First-principles data

crystal, system, method, remark, result
"otherwise H-covered Si(001)-2×1, with its top layer of Ge", "reaction Ga(C2H5)2* → GaH(C2H5)* + C2H4(g) (β-hydride elimination; the group's β H atom goes to the Ga atom that bore the alkyl) at the two atoms of one dimer (Ge-Ga(C2H5)2 and Ge-H), cell area 2.36 nm²", HSE06-D3(BJ)//r2SCAN+rVV10, "its k-points omit Γ, so the gap may be too wide", "computed energy gap of the unreacted thin slab including surface states 2.45 eV; highest occupied orbital energy E_HOMO of the unreacted slab (vacuum level at zero) -5.31 eV; lowest unoccupied eigenvalue of the slab prior to the step (E_vac = 0) -2.86 eV; computed E_LUMO − E_HOMO of the thin slab in the TS configuration (surface states counted) 2.45 eV; computed thin-slab band gap including surface states after the reaction and removal of any gaseous product 2.45 eV; highest occupied orbital energy E_HOMO of the reacted slab (vacuum level at zero, any gaseous product desorbed) -5.40 eV"
Ge(111):Br (1 Br per top Ge), "etch step (*Ge)3GeBr + H(g) → (*Ge)2GeHBr + *Ge• (H• breaking the Ge-Ge back bond), cell area 1.25 nm²", HSE06-D3(BJ)//r2SCAN+rVV10, "its k-points omit Γ, so the gap may be too wide", "computed E_gap (thin slab, incl. surface states, before reaction) 1.68 eV; slab valence band maximum (VBM) including surface states, relative to vacuum, before reaction -6.07 eV; vacuum-referenced lowest unoccupied eigenvalue of the slab prior to the step -4.39 eV"
"NH2/NH-terminated β-Si3N4(0001) (6.0 and 6.0 nm⁻², respectively)", "reaction N-H* + N-Ti(OiPr)3* → (N)2Ti(OiPr)2* + iPrOH (later ligand exchange; following N-H* + Ti(OiPr)4 → N-Ti(OiPr)3* + iPrOH; the grafted Ti is bonded to one NH of the surface), cell area 1.50 nm²", HSE06-D3(BJ)//r2SCAN+rVV10, may be largely strain, "computed thin-slab band gap including surface states after the reaction and removal of any gaseous product 4.17 eV; highest occupied orbital energy E_HOMO of the reacted slab (vacuum level at zero, any gaseous product desorbed) -5.12 eV; lowest unoccupied orbital energy of the slab on the vacuum scale after the step, once any gaseous product has left -0.95 eV"
"SiO2 (amorphous, OH coverage 4.1 nm⁻²)", "reaction O-H* + O-Sn(iPr)(NMe2)2* → (O)2Sn(iPr)(NMe2)* + HNMe2 (later ligand exchange; following O-H* + Sn(iPr)(NMe2)3 → O-Sn(iPr)(NMe2)2* + HNMe2; the grafted Sn is bonded to one O of the surface), cell area 1.45 nm²", r2SCAN+rVV10, may be largely strain; one patch of a glass that a learned potential made, computed thin-slab band gap including surface states after the reaction and removal of any gaseous product 3.37 eV